Computed values

1. RbGaGeBr6 (P312): DFT-r2SCAN (remark: doubtful: two programs disagree under PBEsol) direction-averaged hole mass mh (harmonic mean) 4.176 m0
2. orthorhombic RbNa2H3 (Immm, orthorhombic): DFT-r2SCAN direction-averaged hole mass mh (harmonic mean) 1.748 m0